Simulation summary

a-ZnSnO<sub>3</sub>, reaction Sn-O + NH3 → Sn-NH2 + H-O of one molecule with one Sn-O bond, attack at the Sn of one SnO6 unit, on a typical 2.03 Å bond whose leaving O is linked to 1 Zn and 2 Sn at 106° and 128° to it
functional: PBE0-D3(BJ) on r2SCAN+rVV10 geometries
remark: the same calculation in r2SCAN+rVV10 missed its lab check on reaction energies; a learned potential made the glass; other bonds change too; the search is unsure in glasses with a metal; the energy may include a settling of the glass
overall reaction energy from the free gas molecule and guest-free glass to the product (negative if downhill): 2.12 eV

surface reaction AlH(CH<sub>3</sub>)<sub>2</sub>(ads) → Al(CH<sub>3</sub>)<sub>2</sub>(ads) + H(ads) on Al/Ni-terminated NiAl(110) initially covered with 7.5 Cl adatoms per nm², 0.94 nm² surface supercell
functional: RPBE//rev-vdW-DF2
remark: this method puts whole depositions too far uphill; the layer rearranges into a higher form than its reference, and a lower one may exist
surface reaction energy ΔE, each adsorbate in its own cell: -0.18 eV

(110) surface of silicon with every outermost atom terminated by a single hydrogen atom, etch step F2(g) → F (on the site's neighbour Si) + F (on the site's own Si), with the surface's Si-Si parted (the first reaction of F2 near the Si-Si back bond of (*Si)(*SiH)SiF2; once the site has reacted with 1 HF), 1.25 nm² supercell
functional: HSE06-D3(BJ)//r2SCAN+rVV10 with a ωB97M-V cluster correction
remark: not checked against measurements
energy of reaction (infinitely separated reactants to product): -7.67 eV

rutile SnO<sub>2</sub> [#136], pair made of a Nb dopant on a Sn site and a Zn dopant on a Sn site, charge 0, spin 1/2, about Cs symmetry, nucleus: Nb with 6 O at 1.84 to 2.10 Å, part of the defect, 4.91 Å from the atom with the most spin
functional: r2SCAN on HSE06 geometries
remark: not checked against measurements
eQV_zz/h of the ⁹³Nb nucleus: -31.5 MHz

beta-Ga2O3 [C2/m], Ca on Ga's site next to Cl on O's site, charge +2, spin 1, on the Ga site with 4 O at a mean 1.84 Å and the O site with 3 Ga at a mean 1.91 Å, about C1 symmetry, nucleus: O with 2 Ga at 1.89 to 2.00 Å and 1 Ca at 2.18 Å, with the most spin
functional: r2SCAN on HSE06 geometries
C<sub>Q</sub>(¹⁷O): -10.9 MHz
Voronoi spin population of the atom: 0.716 electrons

amorphous In-Ga-Zn oxide (In:Ga:Zn = 2:1:3), O atom (of a hydroxyl; neighbours In at 2.15 Å (which has 6 O), In at 2.17 Å (5 O), In at 2.40 Å (6 O); H at 0.994 Å; 0.99 Å from the defect) at interstitial H (charge +1; as a hydroxyl; nearest metals In at 2.6 Å, Ga at 2.6 Å, In at 2.7 Å, In at 3.1 Å and In at 3.2 Å)
functional: r2SCAN with a full core hole
remark: such values missed their lab check; a learned potential made the glass; includes a lasting rearrangement of the glass
O K-edge absorption onset shift relative to the same atom without the defect: 1.93 eV
defect-induced shift of the same atom's O K-edge absorption centroid: 1.17 eV

baddeleyite (ZrO<sub>2</sub>), pair made of a C dopant on an O site and a Mg dopant on a Zr site, charge 0, spin 1, on the O site with 3 Zr at a mean 2.09 Å, about C1 symmetry, nucleus: O with 3 Zr at 2.15 to 2.21 Å and 1 Mg at 2.27 Å, 2.7 Å from the atom with the most spin
functional: r2SCAN on HSE06 geometries
C<sub>Q</sub>(¹⁷O): 0.84 MHz
Voronoi spin population of the atom: 0.038 electrons

Si-N cleavage reaction in the SiN_x wet etch by aqueous H<sub>3</sub>PO<sub>4</sub> (model cluster Si(NHSiH<sub>3</sub>)(NH<sub>2</sub>)<sub>2</sub>-NH<sub>2</sub>), extra explicit waters: 3, etchant: 1 M, mechanism: associative
functional: PBE0-D3(BJ)/SMD//B3LYP-D4
remark: this method missed its lab check; ωB97M-V's Si-N barriers are far below those from measured etch rates
ΔG‡(25 °C, largest rise from reactants or any earlier minimum, incl. off-path): 41.0 kJ mol⁻¹

AlH<sub>2</sub>(N,N'-dimethylacetamidinato) on the (111) surface of rhodium, Me-amd: N,N'-dimethylacetamidinate
functional: detailed balance with unit sticking on RPBE//rev-vdW-DF2
remark: the same calculation in rev-vdW-DF2 missed its lab check on binding energies; a bond is so stretched that an adsorbate may be little more than its pieces; some starts fell apart, so it may be short-lived
log10 of the desorption rate constant in s⁻¹ at 400 °C: -2.7

a-In-Zn-O (cation ratio In:Zn = 1:1), O atom (bonded to 3 In and 1 Zn; 3.05 Å from the defect) at an O vacancy (charge 0; the missing O was bonded to 2 In and 2 Zn; nearest metals Zn at 1.7 Å, In at 1.8 Å, In at 2.1 Å, Zn at 2.3 Å and Zn at 3.0 Å)
functional: r2SCAN
remark: not checked against measurements; a learned potential made the glass; with the core hole its sign may differ
initial-state chemical shift of the O 1s binding energy from its mean in the defect-free film: 0.09 eV
initial-state O 1s core-level binding energy shift relative to the same atom in the defect-free structure: 0.13 eV

free-standing defect-free h-BN monolayer with one Mn adatom, at 6% biaxial tensile strain
functional: HSE06+rVV10 on r2SCAN+rVV10 geometries
remark: not checked against measurements; assumes that the spin changes freely
penetration barrier through the sheet from the landing site: 3.39 eV

amorphous indium gallium zinc oxide with an atomic ratio of In:Ga:Zn = 1:3:6, O atom (bonded to 4 Zn at 1.89 to 2.05 Å), sample 7, generated by quenching, no defect introduced
functional: HSE06 on r2SCAN geometries
remark: such values missed their lab check; a learned potential made the glass
¹⁷O NMR quadrupolar coupling parameter C_Q: -1.98 MHz

amorphous In-Ga oxide (In:Ga = 3:1), In atom (bonded to 6 O; 3.63 Å from the defect) at interstitial H (charge -1; as H on metal; nearest metals In at 1.7 Å, In at 2.1 Å, In at 2.9 Å, Ga at 3.0 Å and In at 3.6 Å)
functional: r2SCAN
remark: not checked against measurements; a learned potential made the glass; usually not the lowest form at this charge; includes a lasting rearrangement of the glass; without the cell's charged background, about 0.2 eV higher per unit of positive charge; with the core hole its sign may differ
initial-state chemical shift of the In 1s binding energy from its mean in the defect-free film: -0.10 eV
initial-state In 1s core-level binding energy shift relative to the same atom in the defect-free structure: 0.16 eV

gas-phase abstraction Ir(EtCp)(CO)2 + O → Ir(cyclo[C(CH2CH2)CHCHCHCH])(CO)2 + OH
functional: PBE0-D3(BJ)//ωB97X-D3(BJ)
remark: the same calculation in ωB97M-V missed its lab check on transition metals' reaction enthalpies
molar reaction enthalpy Δ<sub>r</sub>H at T = 298 K: -13.3 kJ mol⁻¹

amorphous In-Ga-Zn oxide (In:Ga:Zn = 2:1:2), O atom (of a hydroxyl; neighbours Ga at 1.96 Å (which has 5 O), In at 2.26 Å (6 O), In at 2.26 Å (6 O); H at 1.004 Å; 1.0 Å from the defect) at interstitial H (charge +1; as a hydroxyl; nearest metals Ga at 2.5 Å, Ga at 2.5 Å, Zn at 2.6 Å, In at 2.7 Å and In at 2.7 Å)
functional: r2SCAN
remark: not checked against measurements; a learned potential made the glass; includes a lasting rearrangement of the glass; without the cell's charged background, about 0.2 eV higher per unit of positive charge; with the core hole its sign may differ
initial-state chemical shift of the O 1s binding energy from its mean in the defect-free film: 1.06 eV
initial-state O 1s core-level binding energy shift relative to the same atom in the defect-free structure: 1.32 eV

breaking of the Zr-O bond in a cluster model of ZrO<sub>2</sub>, Zr(OH)<sub>3</sub>-OZr(OH)<sub>3</sub>, on reaction with F⁻ in the aqueous phase, with 4 extra explicit water molecules and 1 M etchant, route where the new group first attaches to the metal
functional: LC-ωPBE-D3(BJ)/SMD//B3LYP-D4
remark: this method missed its lab check; the metal has fewer neighbors than in many solids, so may react far more easily than its film; the metal may hold too few waters; ωB97M-V's barriers on metals are below measured ones; forms with a further bridge, which can be much lower, were left out
Gibbs energy of activation at 25 °C taken as the largest increase from the reactants or any preceding minimum: 53.2 kJ mol⁻¹
log10(k<sub>Eyring</sub>/s⁻¹) per bond at 25 °C with 1 mol/L etchant: 3.5

wurtzite AlN [P63mc], K on Al's site, net spin 0 μB at charge +2 and 1 μB at charge +1
functional: r2SCAN
remark: the spin is unsure; may be a broken-symmetry spin state; the carrier changes its orbital on the way; such barriers missed their lab check, and real ones can be far lower
ΔE<sub>b</sub> for hole capture, q = +1 (classical, from potential energy curves along the configuration coordinate): 0.08 eV
nonradiative hole capture barrier in the Marcus approximation, charge state +1 before capture: 0.07 eV

the aqueous oxidation of the Zn-S bond of Zn(OH)(H2O)2-SH (a cluster model of ZnS) by Br2, 3 further explicit waters, etchant at 1 mol/L, multistep oxidation
functional: ωB97M-V/C-PCM//B3LYP-D4
remark: this method missed its lab check; the metal has fewer neighbors than in many solids, so may react far more easily than its film; the metal may hold too few waters; ωB97M-V's barriers on metals are below measured ones
Gibbs energy of activation at 25 °C taken as the largest increase from the reactants or any preceding minimum: 46.5 kJ mol⁻¹
log10(k<sub>Eyring</sub>/s⁻¹) per bond at 25 °C with 1 mol/L etchant: 4.6

amino-functionalized m-HfO<sub>2</sub>(001) with bridging NH<sub>2</sub> at 3.8 per nm² and bridging OH at 3.8 per nm², recoil ejection of Hf from the surface, kick along the outward normal to the Hf atom, which has 5 Hf-O and 1 Hf-N bonds to the surface and lies 2.15 Å below the highest atom, 1.06 nm² cell at 0 K, one trajectory after a recoil of 12.29 eV, the departing fragment being the kicked atoms with any ligands that hung on them, less any that have broken away
functional: r2SCAN molecular dynamics
remark: may be off, as the trajectory didn't conserve energy well
μ of the departing fragment within its integration spheres at 206.8 fs: 0.00 μB
μ of the departing fragment within its integration spheres at 260.8 fs: 0.00 μB
μ of the departing fragment within its integration spheres at 325.3 fs: 0.00 μB
μ of the departing fragment within its integration spheres at 394.3 fs: 0.00 μB
μ of the departing fragment within its integration spheres at 454.3 fs: 0.00 μB
μ of the departing fragment within its integration spheres at 515.8 fs: 0.00 μB

4H-SiC [#186], pair made of a Mg dopant on a Si site and a F interstitial defect, 4H polytype, charge -1, C1 but nearly Cs symmetry, local vibrational mode: the 3rd highest of 6 found about its light atoms, mostly of atoms other than the defect's F and Mg
functional: RPBE at r2SCAN's lattice
remark: the structure changed as it relaxed; further local modes may be missing; may lie within the host's longitudinal optical band
wave number within the harmonic approximation: 969 1/cm

one oxygen atom introduced into the amorphous Ti<sub>47</sub>N<sub>33</sub>O<sub>20</sub> structure, single supercell, highest TS on the easiest percolation path, d(Ti) = 2.02, 2.02, 2.28 Å, w/o ZPE
functional: RPBE on rescaled r2SCAN geometries
remark: not checked against measurements; the glass itself settled at a site, which makes this unsure; a cell of the glass isn't fully settled; the settled glass's own saddles weren't calculated, which makes the barrier unsure; a most stable site has a host atom moved to another place, and a lower one may have been missed; one hop may have a higher saddle; exchange with the host's own atoms wasn't searched, and may be easier; for H in metallic glasses such barriers are mostly above the measured ones; a learned potential made the glass
E<sub>a</sub> for diffusion: 2.19 eV

hydroxylated α-Al<sub>2</sub>O<sub>3</sub>(0001) (15.3 bridging OH/nm²), surface O atom (bonded to H and 2 Al, and to Al of the adsorbate; donating 2 H bonds to O; 0.1 Å above the adsorbate-free surface's top heavy atom) beside the adsorbed product of the step O-AlMe(OiPr)* + O3 → O-AlMe(OCMe2-OOOH)* (earlier: AlMe2(OiPr) monomer binds at O-H and loses Me as CH4), areal coverage of 0.73 per square nanometer
functional: HSE06 ΔSCF on r2SCAN+rVV10 geometries
remark: its lab check passed, but had no case like this; the product may have lower forms
BE(O 1s) relative to E<sub>vac</sub> of the surface prior to adsorption (single-line experimental calibration): 536.18 eV
ΔE<sub>B</sub>(O 1s) relative to the substrate line: 2.02 eV

ferromagnetic Ni(100) with one Ni atom at a depth of 1.7 Å replaced by Zr
functional: BEEF-vdW on rescaled rev-vdW-DF2 geometries
remark: the same calculation in rev-vdW-DF2 missed its lab check on pure metals
incorporation energy of Zr in place of Ni with respect to crystalline Zr and ferromagnetic crystalline Ni: -1.12 eV
impurity segregation energy, E(this site) − E(same site type 5.2 Å deep): -0.19 eV

amorphous In2O3, In atom (bonded to 5 O; 2.48 Å from the defect) at an O vacancy holding one H (charge +1; as H on metal; the missing O was bonded to 4 In; nearest metals In at 2.1 Å, In at 2.1 Å, In at 2.4 Å, In at 2.5 Å and In at 3.5 Å)
functional: LAK on r2SCAN geometries
remark: such values missed their lab check, which had only other elements; a learned potential made the glass; the sign means little, as η is near 1
¹¹⁵In quadrupolar coupling constant C_Q: -165 MHz

TiSi<sub>2</sub>(s) formation via TiCl<sub>4</sub>(g) + 8 SiH<sub>3</sub>Cl(g) → TiSi<sub>2</sub>(s) + 6 SiH<sub>2</sub>Cl<sub>2</sub>(g) + 6 H<sub>2</sub>(g)
functional: optB88-vdW//rev-vdW-DF2
remark: this method missed its lab check, putting depositions too far uphill
electronic contribution to the reaction energy: -0.21 eV
ΔG<sub>rxn</sub> (200 °C, each gas at 1 bar): -1.65 eV
ΔG<sub>rxn</sub> (300 °C, each gas at 1 bar): -1.92 eV
ΔG<sub>rxn</sub> (400 °C, each gas at 1 bar): -2.19 eV

ZrN (100) surface, bare before adsorption, with 14.3 × 10¹⁴ Br atoms/cm² adsorbed, surface unit cell of 0.84 nm²
functional: r2SCAN+rVV10
remark: a rebuilt layer, which a real surface needn't reach; its electronic state is in doubt
average Bader charge, before surface modification, on surface Zr atoms that receive 1 added Br: 1.91 e
⟨q<sub>Bader</sub>⟩ after modification, surface Zr coordinated by 1 added Br: 2.08 e
initial mean bond distance to back-bonded N neighbours, intact bonds, for surface Zr that takes up 1 added Br: 2.288 Å
mean Zr–N back-bond length after modification, intact back bonds of surface Zr bonded to 1 added Br: 2.280 Å

dissociation of adsorbed HCOOH to adsorbed COOH and H on Ir(211) with 1.6 preadsorbed acetylacetonate ligands per nm², 1.82 nm² cell, acac: acetylacetonate
functional: rev-vdW-DF2
remark: this method missed its lab check on clean surfaces' barriers; the layer rearranges into a lower form than its reference; the layer has a lower arrangement that the search missed; counts from the reactant's rearranged layer; the top may be too high, as its layer is in a higher form than the reactant's; the search may have missed a lower arrangement of the layer
intrinsic activation energy of the surface step, from the adsorbed reactant: 0.25 eV

a-Zr<sub>2</sub>Al<sub>2</sub>O<sub>7</sub>, reaction Al-O + HCl → Al-Cl + H-O of one molecule with one Al-O bond, for one 1.85 Å Al–O bond chosen for a low-energy transition state, attacked Al bonded to 5 O, leaving O bonded to 1 Al and 3 Zr at 91°, 101° and 110° to that bond
functional: PBE0-D3(BJ) on r2SCAN+rVV10 geometries
remark: a learned potential made the glass; the molecule falls apart with no barrier; the attacked bond doesn't fully break
computed HOMO–LUMO gap of the product cell at Γ: 5.75 eV

wurtzite GaN [P63mc], La on Ga's site, charge +1, 1 unpaired electron, no free-carrier scattering, 1e20 defects/cm³, averaged over directions
functional: r2SCAN + T-matrix and Boltzmann transport
remark: this method missed its lab check on dopants that give free carriers; the defect's scattering is probably a little low; leaves out scattering by the defect's spin or reorientation; rough, as its electronic state depends on the k-points; sensitive to a small gap between the defect's levels
lattice thermal conductivity reduction at 300 K: 72 %
increase in thermal resistivity at 300 K: 11 m K/kW

bare Co(0001) surface, F atom (bonded to 3 Co of the surface) of reacted CF2 (split into CF (on Co) and F (on Co)), areal coverage of 1.19 per square nanometer
functional: r2SCAN on r2SCAN+rVV10 geometries
remark: other products may be lower
ground-state partial charge on F from Bader analysis: -0.70 e
atoms-in-molecules (AIM) charge on F with the core vacancy present and its charge counted: -0.06 e
Bader electrons gained by the adsorbate upon core-hole creation (overestimates the charge transfer): 0.38

tetragonal ZrSiO<sub>4</sub> [#141], pair made of a F dopant on an O site and an O vacancy, charge 0, spin 1/2, about Cs symmetry, nucleus: Zr with 7 O at 2.08 to 2.29 Å and 1 F at 2.09 Å, 4.37 Å from the atom with the most spin
functional: HSE06
remark: hardly checked against measurements for such a metal; this charge is never the stable one; the orbital term is left out, and may be large; the isotropic part lacks core polarization
⁹¹Zr dipolar hyperfine term T (A∥ = a<sub>iso</sub> + 2T): -1.16 MHz

bcc Fe [Im-3m], Ta on Fe's site
functional: PBEsol
remark: the same calculation in RPBE missed its lab check
triply degenerate eigenvalue of the elastic dipole tensor (> 0 for dilatation of the crystal): 10.4 eV